When Ta5Pd [Cmmm] is calculated with OFR2, the density of states N(E) averaged over approximately EF ± 0.4 eV is 0.912 states/eV per atom.